First-principles data

Calculations on Al1 Bi1 O6 Sr2 [I4/m] with DFT-PBEsol yield an average electron effective mass of 0.38 m₀.

With DFT-HSE06, we obtain for Li2AcGaSe3S [Cm] an average electron effective mass of 0.45 m₀.